DFT results

The (111) facet of fluorite-type PbF2 (6.8 Å film) was studied in optB88-vdW, where its E_surf equals 0.3 J m-2.

The (11-20) surface of InBNAs (R3m) (6.9 Å film) was studied in PET-MAD-S 1.6 (machine-learned potential), where its E_surf equals 0.8 J m-2.

Within MACE-MPA-0+D3(BJ) (machine-learned potential), the (11-20) facet of ZnHgSSe (P3m1) (6.2 Å film) is found to have an E_surf of 0.4 J m-2.

The (001) facet of HfPtSi (Pnma) (15.0 Å film) was studied in MACE-MPA-0 (machine-learned potential), where its E_surf equals 2.1 J m-2.